Calculated properties

r²SCAN ΔSCF on r²SCAN+rVV10 geometries predicts that an O atom (in C8H11O2Si; bonded to C and Si; one of 2 alike) of reacted SiPh(OMe)3 (split into C8H11O2Si (on O) and CH3O (on Si)) on amorphous SiO₂ after drying, with 1.4 free OH/nm² and exposed, strained Si centers (areal coverage of 0.69 per square nanometer) (remark: not checked against measurements; one small patch, and a learned potential made the glass; the surface is metastable, as it has a lower form; other products may be lower) has an initial-state part of the O 1s shift (relative to O bonded to C and Si in gaseous SiPh(OMe)3) of -0.24 eV.

r²SCAN ΔSCF on r²SCAN+rVV10 geometries predicts that an O atom (bonded to C and Si) of intact adsorbed Si(OEt)4 on bare cubic TaN(100), distorted (coverage 0.65 per nm²) (remark: not checked against measurements; the thin slab distorts; the surface is metastable, as it has a lower form; the slab is probably too thin, so it may be 0.4 eV off) has an initial-state part of the O 1s shift (relative to O bonded to C and Si in gaseous Si(OEt)4, after adding the adsorbate-free surface's work function) of 0.93 eV.

r²SCAN ΔSCF on r²SCAN+rVV10 geometries gives a surface O atom (bonded to O and 3 La; 1.5 Å below the adsorbate-free surface's top heavy atom) beside reacted XeF2 (split into Xe (on La) and 2 × F (on La)) on bare hexagonal La₂O₃(0001) surface (areal coverage of 0.83 per square nanometer) (remark: its lab check passed, but had no case like this; the substrate's O line converged slowly; other products may be lower) an O 1s initial-state shift vs. the substrate line of 2.55 eV.

PBEsol ΔSCF on HSE06 geometries predicts that an O atom (bonded to 3 Zr at 2.06 to 2.29 Å; 3.2 Å from the defect's centre; 5.8 Å into the amorphous ZrO2 from the other interface) at an O vacancy (charge +1; spin moment 1 μB; 5.7 Å into the amorphous ZrO2 from the interface) in a stack of ZrO₂ on Al₂O₃ (both amorphous) (remark: atoms' shifts narrowly missed their lab check; one small model of the interface) has a ΔEB^initial(O 1s) vs. the same atom without the defect of 0.14 eV and a core-hole screening contribution to the O 1s shift with respect to the same atom in the absence of the defect of -0.05 eV.

PBEsol ΔSCF on HSE06 geometries predicts that an O atom (bonded to 2 Si at 1.61 to 1.62 Å with an angle of 155°; 4.1 Å from the defect's centre; 0.3 Å into the amorphous SiO2 from the interface) at a Si vacancy with added 3 H (charge 0; spin moment 1 μB; 3.3 Å into the Si from the interface) in a stack of structural model 3 of SiO₂ on (001)-oriented Si (remark: atoms' shifts narrowly missed their lab check; one small model of the interface) has an initial-state contribution to the O 1s core-level shift relative to the mean line position inside defect-free amorphous SiO₂ of -0.11 eV and a final-state shift ΔEFS(O 1s) vs. the mean line inside a-SiO₂ without the defect of -0.85 eV.